With harmonic transition-state theory on optB88-vdW//rev-vdW-DF2, we obtain for WOCl4* dissociation to WOCl3* + Cl* over Cl-precovered (6.4 nm⁻²), Si-terminated tetragonal WSi2(112) (1.24 nm² surface supercell) (remark: the same calculation in rev-vdW-DF2 missed its lab check on clean surfaces' barriers; the surface itself rearranges; the layer has a lower arrangement that the search missed; may include a further rebuilding of the surface; only an estimate, as no saddle converged; may be too fast, as any rise to the separated fragments isn't counted) a log10 of the rate constant of the forward reaction in s⁻¹ at 200 °C of 5.4, a log10 of the rate constant of the forward reaction in s⁻¹ at 300 °C of 6.7 and a log10 of the rate constant of the forward reaction in s⁻¹ at 400 °C of 7.7.
With harmonic transition-state theory on RPBE//rev-vdW-DF2, we obtain for the reaction SiFI2* → SiFI* + I* on Si-terminated ZrSi2(021) (axes c < a < b) a log10 of the rate constant of the forward reaction in s⁻¹ at 200 °C of 10.7, a log10 of the rate constant of the forward reaction in s⁻¹ at 300 °C of 11.1, a log10 of the rate constant of the forward reaction in s⁻¹ at 400 °C of 11.3 and a lg(k_rev/s⁻¹) at 300 °C, site-normalised, unit coverages of 2.3.
With harmonic transition-state theory on RPBE//rev-vdW-DF2, we obtain for TaI5(ads) → TaI4(ads) + I(ads) on Al-terminated Al3Ta(110), C2H5-precovered at 5.0 nm⁻² (1.4 nm² surface supercell) (remark: the layer rearranges into a higher form than its reference, and a lower one may exist; may be too fast, as any rise to the separated fragments isn't counted; the reactant is unbound in this method, so this means little) a log10 of the rate constant of the forward reaction in s⁻¹ at 200 °C of 2.1, a log10 of the rate constant of the forward reaction in s⁻¹ at 300 °C of 4.0 and a log10 of the rate constant of the forward reaction in s⁻¹ at 400 °C of 5.3.
With harmonic transition-state theory on rev-vdW-DF2, we obtain for the reaction MoH2Cp2* → MoHCp2* + H* on Mo(110) precovered with 1.1 (Cp) per nm² (1.75 nm² cell) (remark: this method missed its lab check on clean surfaces' barriers; an adsorbate's ring lies on the surface, and has nearly left its metal; it may split as it lands; may be too fast, as any rise to the separated fragments isn't counted) a log10 of the rate constant of the forward reaction in s⁻¹ at 200 °C of 12.2, a log10 of the rate constant of the forward reaction in s⁻¹ at 300 °C of 12.4 and a log10 of the rate constant of the forward reaction in s⁻¹ at 400 °C of 12.6.
With harmonic transition-state theory on optB88-vdW//rev-vdW-DF2, we obtain for the elementary step N2H4* → NH2NH* + H* on EtCp-covered Ir(111) (1.9 EtCp nm⁻²) (1.61 nm² surface supercell) (remark: the same calculation in rev-vdW-DF2 missed its lab check on clean surfaces' barriers) a log10 of the rate constant of the forward reaction in s⁻¹ at 200 °C of 4.7, a log10 of the rate constant of the forward reaction in s⁻¹ at 300 °C of 5.9, a log10 of the rate constant of the forward reaction in s⁻¹ at 400 °C of 6.8 and a lg(k_rev/s⁻¹) at 300 °C, site-normalised, unit coverages of 6.2.
With harmonic transition-state theory on r2SCAN+rVV10//rev-vdW-DF2, we obtain for the reaction Rh(C2H4)2(acac)* → Rh(C2H4)2* + acac* on Rh(111) precovered with 15.9 Zn per nm² (1.57 nm² cell, acac: acetylacetonate) (remark: the same calculation in rev-vdW-DF2 missed its lab check on clean surfaces' barriers; DFT didn't follow the whole path; the slab's lower magnetic state isn't used; may be too fast, as any rise to the separated fragments isn't counted) a log10 of the rate constant of the forward reaction in s⁻¹ at 200 °C of 8.3, a log10 of the rate constant of the forward reaction in s⁻¹ at 300 °C of 9.0, a log10 of the rate constant of the forward reaction in s⁻¹ at 400 °C of 9.5 and a log10 of the reactive sticking probability at 300 °C of -0.7.
Calculations on the reaction Hf(NH2)CpCl* → Hf(NH2)Cl* + (Cp)* on Hf/N-terminated HfN(100) with harmonic transition-state theory on RPBE//rev-vdW-DF2 (remark: a much lower path may exist) yield a log10 of the rate constant of the forward reaction in s⁻¹ at 200 °C of -1.8, a log10 of the rate constant of the forward reaction in s⁻¹ at 300 °C of 0.8, a log10 of the rate constant of the forward reaction in s⁻¹ at 400 °C of 2.6 and a lg(k_rev/s⁻¹) at 300 °C, site-normalised, unit coverages of 5.0.
Calculations on iodine transfer to the surface (SiH2I2* → SiH2I* + I*) on Si-terminated TaSi2(10-12) with an initial Si adatom density of 11.8 nm⁻² (1.53 nm² surface supercell) with harmonic transition-state theory on r2SCAN+rVV10//rev-vdW-DF2 (remark: the same calculation in rev-vdW-DF2 missed its lab check on clean surfaces' barriers) yield a log10 of the rate constant of the forward reaction in s⁻¹ at 200 °C of 8.4, a log10 of the rate constant of the forward reaction in s⁻¹ at 300 °C of 9.1, a log10 of the rate constant of the forward reaction in s⁻¹ at 400 °C of 9.6, a lg(k_rev/s⁻¹) at 300 °C, site-normalised, unit coverages of -3.4 and a log10 of the reactive sticking probability at 300 °C of -2.2.
With harmonic transition-state theory on r2SCAN+rVV10//rev-vdW-DF2, we obtain for the reaction SiCl2I* → SiCl2* + I* on Co/Si-terminated CoSi2(110) (remark: the same calculation in rev-vdW-DF2 missed its lab check on barriers) a log10 of the rate constant of the forward reaction in s⁻¹ at 200 °C of 12.9, a log10 of the rate constant of the forward reaction in s⁻¹ at 300 °C of 12.9, a log10 of the rate constant of the forward reaction in s⁻¹ at 400 °C of 12.9 and a lg(k_rev/s⁻¹) at 300 °C, site-normalised, unit coverages of 11.2.
Calculations on the reaction Ru(cymene)(tmm)* → Ru(cyclo[C(C(CH3)2)CHCHC(CH3)CHCH])(tmm)* + H* on Ru(0001) precovered with 7.5 CO per nm² (1.59 nm² cell, cymene: p-cymene, tmm: trimethylenemethane) with harmonic transition-state theory on RPBE//rev-vdW-DF2 (remark: the barrier may be far too high, as the path may not begin at the reactant's lowest pose; may be too fast, as any rise to the separated fragments isn't counted; the reactant is unbound in this method, so this means little) yield a log10 of the rate constant of the forward reaction in s⁻¹ at 200 °C of -13.0, a log10 of the rate constant of the forward reaction in s⁻¹ at 300 °C of -8.5 and a log10 of the rate constant of the forward reaction in s⁻¹ at 400 °C of -5.4.
With harmonic transition-state theory on r2SCAN+rVV10//rev-vdW-DF2, we obtain for cleavage of hydrogen from surface-bound CH3CH2CH3, with CH3CH2CH2 and H both staying adsorbed, on NiAl(100) terminated by aluminum (remark: the same calculation in rev-vdW-DF2 missed its lab check on barriers) a log10 of the rate constant of the forward reaction in s⁻¹ at 200 °C of 3.1, a log10 of the rate constant of the forward reaction in s⁻¹ at 300 °C of 4.6, a log10 of the rate constant of the forward reaction in s⁻¹ at 400 °C of 5.6, a lg(k_rev/s⁻¹) at 300 °C, site-normalised, unit coverages of -1.2 and a log10 of the reactive sticking probability at 300 °C of -8.1.
Calculations on bond scission in SiI2* yielding SiI* + I* on hexagonal MoSi2(10-11) terminated by Si atoms with harmonic transition-state theory on r2SCAN+rVV10//rev-vdW-DF2 (remark: the same calculation in rev-vdW-DF2 missed its lab check on barriers; the surface itself rearranges) yield a log10 of the rate constant of the forward reaction in s⁻¹ at 200 °C of 10.8, a log10 of the rate constant of the forward reaction in s⁻¹ at 300 °C of 11.1, a log10 of the rate constant of the forward reaction in s⁻¹ at 400 °C of 11.3 and a lg(k_rev/s⁻¹) at 300 °C, site-normalised, unit coverages of 4.8.
With harmonic transition-state theory on RPBE//rev-vdW-DF2, we obtain for ring opening of adsorbed cyclo[C(O)CCHCH2CHCCH2CH2] to CCHCH2CHCCH2CH2CO* on Pt(111) a log10 of the rate constant of the forward reaction in s⁻¹ at 200 °C of 3.0, a log10 of the rate constant of the forward reaction in s⁻¹ at 300 °C of 4.8, a log10 of the rate constant of the forward reaction in s⁻¹ at 400 °C of 6.1 and a lg(k_rev/s⁻¹) at 300 °C of -3.8.
With harmonic transition-state theory on r2SCAN+rVV10//rev-vdW-DF2, we obtain for Rh(CH2CHCH2)(CO)2* → Rh(CH2CHCH2)(CO)* + CO* on the (110) face of RhAl, Al/Rh-terminated, with 2.0 CH3CH(CH2)CH3 nm⁻² preadsorbed (1.01 nm² surface supercell) (remark: the same calculation in rev-vdW-DF2 missed its lab check on clean surfaces' barriers; the layer rearranges into a higher form than its reference, and a lower one may exist; may be too fast, as any rise to the separated fragments isn't counted) a log10 of the rate constant of the forward reaction in s⁻¹ at 200 °C of 9.4, a log10 of the rate constant of the forward reaction in s⁻¹ at 300 °C of 10.2, a log10 of the rate constant of the forward reaction in s⁻¹ at 400 °C of 10.7 and a log₁₀ of the reaction probability per gas-surface collision at 300 °C, without blocking by the layer of 0.0.
Calculations on the reaction Ni(CO)4* → Ni(CO)3* + CO* on Ni/Si-terminated NiSi(111) precovered with 5.2 Cl per nm² (1.16 nm² cell) with harmonic transition-state theory on r2SCAN+rVV10//rev-vdW-DF2 (remark: the same calculation in rev-vdW-DF2 missed its lab check on clean surfaces' barriers; an adsorbed state may be short-lived; the barrier may be far too high, as the path may not begin at the reactant's lowest pose; the layer rearranges into a higher form than its reference, and a lower one may exist; the search may have missed a lower arrangement of the layer; the barrier may be far too high, as the top wasn't joined to the reactant; no saddle, as the path falls straight to the products; may be too fast, as any rise to the separated fragments isn't counted) yield a log10 of the rate constant of the forward reaction in s⁻¹ at 200 °C of 2.0, a log10 of the rate constant of the forward reaction in s⁻¹ at 300 °C of 3.5 and a log10 of the rate constant of the forward reaction in s⁻¹ at 400 °C of 4.6.
Calculations on SiH3N(CH3)2(ads) → SiH2N(CH3)2(ads) + H(ads) on Si-terminated NbSi2(10-12), CH3-precovered at 7.8 nm⁻² (1.53 nm² surface supercell) with harmonic transition-state theory on optB88-vdW//rev-vdW-DF2 (remark: the same calculation in rev-vdW-DF2 missed its lab check on clean surfaces' barriers; the surface itself rearranges; may include a further rebuilding of the surface; getting through the layer probably has a higher barrier; may be too fast, as any rise to the separated fragments isn't counted) yield a log10 of the rate constant of the forward reaction in s⁻¹ at 200 °C of 5.1, a log10 of the rate constant of the forward reaction in s⁻¹ at 300 °C of 6.1, a log10 of the rate constant of the forward reaction in s⁻¹ at 400 °C of 6.8 and a log₁₀ of the reaction probability per gas-surface collision at 300 °C, without blocking by the layer of -6.3.
With harmonic transition-state theory on r2SCAN+rVV10//rev-vdW-DF2, we obtain for the surface step RuH2* + H* → RuH* + H2* on the Al/Ru-terminated (110) face of RuAl (remark: the same calculation in rev-vdW-DF2 missed its lab check on barriers; the energy of spin polarization is rev-vdW-DF2's; probably too high; only an estimate, as no saddle converged; the slab's lower magnetic state isn't used) a lg(kf/s⁻¹) at 200 °C, site-normalised, unit coverages of -2.6, a lg(kf/s⁻¹) at 300 °C, site-normalised, unit coverages of 0.8 and a lg(kf/s⁻¹) at 400 °C, site-normalised, unit coverages of 3.1.
Calculations on the reaction Mo(NH3)(PF3)* → Mo(NH3)* + PF3* on Mo/N-terminated β-Mo2N(001) with harmonic transition-state theory on rev-vdW-DF2 (remark: this method missed its lab check on barriers; only an estimate, as no saddle converged) yield a log10 of the rate constant of the forward reaction in s⁻¹ at 200 °C of 12.4, a log10 of the rate constant of the forward reaction in s⁻¹ at 300 °C of 12.3, a log10 of the rate constant of the forward reaction in s⁻¹ at 400 °C of 12.3 and a lg(k_rev/s⁻¹) at 300 °C, site-normalised, unit coverages of 9.8.
With harmonic transition-state theory on RPBE//rev-vdW-DF2, we obtain for SiCl2CH3* → SiClCH3* + Cl* on Si/Ti-terminated Ti5Si3(0001) (remark: the program warned about an electronic state; no saddle was found on the path) a log10 of the rate constant of the forward reaction in s⁻¹ at 200 °C of 8.9, a log10 of the rate constant of the forward reaction in s⁻¹ at 300 °C of 9.9, a log10 of the rate constant of the forward reaction in s⁻¹ at 400 °C of 10.6 and a lg(k_rev/s⁻¹) at 300 °C, site-normalised, unit coverages of 1.3.
Calculations on the reaction TaCp(NH)* → Ta(Cp)* + NH* on N-terminated ε-TaN(10-11) with harmonic transition-state theory on optB88-vdW//rev-vdW-DF2 (remark: the same calculation in rev-vdW-DF2 missed its lab check on barriers; no saddle was found on the path) yield a log10 of the rate constant of the forward reaction in s⁻¹ at 200 °C of 8.6, a log10 of the rate constant of the forward reaction in s⁻¹ at 300 °C of 9.6, a log10 of the rate constant of the forward reaction in s⁻¹ at 400 °C of 10.2 and a lg(k_rev/s⁻¹) at 300 °C, site-normalised, unit coverages of 9.3.
With harmonic transition-state theory on rev-vdW-DF2, we obtain for the reaction AlH(CH3)2* → AlH(CH3)* + CH3* on Al/Co-terminated CoAl(110) precovered with 6.6 CH3 per nm² (0.91 nm² surface supercell) (remark: this method missed its lab check on clean surfaces' barriers; the layer rearranges into a higher form than its reference, and a lower one may exist; the saddle has no imaginary mode on a rigid slab) a log10 of the rate constant of the forward reaction in s⁻¹ at 200 °C of -0.4, a log10 of the rate constant of the forward reaction in s⁻¹ at 300 °C of 1.8, a log10 of the rate constant of the forward reaction in s⁻¹ at 400 °C of 3.3 and a lg(k_rev/s⁻¹) at 300 °C, site-normalised, unit coverages of 3.7.
With harmonic transition-state theory on rev-vdW-DF2, we obtain for the decomposition of surface-bound SiCl4 to surface-bound SiCl3 and Cl on Si-terminated PtSi(011) (b < a < c) bearing an Pt precoverage of 17.7 per nm² (1.58 nm² surface supercell) (remark: this method missed its lab check on clean surfaces' barriers; the saddle is mainly another motion than the bond's breaking; may be too fast, as any rise to the separated fragments isn't counted) a log10 of the rate constant of the forward reaction in s⁻¹ at 200 °C of 9.8, a log10 of the rate constant of the forward reaction in s⁻¹ at 300 °C of 10.2, a log10 of the rate constant of the forward reaction in s⁻¹ at 400 °C of 10.5 and a log10 of the reactive sticking probability at 300 °C of -0.6.
With harmonic transition-state theory on r2SCAN+rVV10//rev-vdW-DF2, we obtain for the surface reaction HfF4* + SiI3* → HfF3* + SiFI3* on an Si-terminated (210) slab of HfSi (axes b < c < a) (remark: the same calculation in rev-vdW-DF2 missed its lab check on barriers; an adsorbate has partly split; close to its periodic image, so may depend on the cell's size; a much lower path may exist; only an estimate, as no saddle converged; further bonds break past the saddle) a lg(kf/s⁻¹) at 200 °C, site-normalised, unit coverages of -14.0, a lg(kf/s⁻¹) at 300 °C, site-normalised, unit coverages of -9.3, a lg(kf/s⁻¹) at 400 °C, site-normalised, unit coverages of -6.0 and a lg(k_rev/s⁻¹) at 300 °C, site-normalised, unit coverages of -0.7.
With harmonic transition-state theory on optB88-vdW//rev-vdW-DF2, we obtain for cleavage of fluorine from surface-bound SiFI, with SiI and F both staying adsorbed, on Mo5Si3(110) terminated by silicon (remark: the same calculation in rev-vdW-DF2 missed its lab check on barriers) a log10 of the rate constant of the forward reaction in s⁻¹ at 200 °C of 3.6, a log10 of the rate constant of the forward reaction in s⁻¹ at 300 °C of 5.1, a log10 of the rate constant of the forward reaction in s⁻¹ at 400 °C of 6.2 and a lg(k_rev/s⁻¹) at 300 °C, site-normalised, unit coverages of 8.2.